Lu₂CaO₄ in Fd3̄m was studied in Slack's formula on r²SCAN's elastic constants, where its Slack-model lattice thermal conductivity κL at 300 K equals 3.5 W/(m K).
Within Slack's formula on r²SCAN's elastic constants, CuSrNa₂F₇ in Cmmm is found to have a Slack-model lattice thermal conductivity κL at 300 K of 3.7 W/(m K).
Within Slack's formula on r²SCAN+rVV10's elastic constants, Cs2HgPb in Cmcm is found to have a Slack-model lattice thermal conductivity κL at 300 K of 0.1 W/(m K).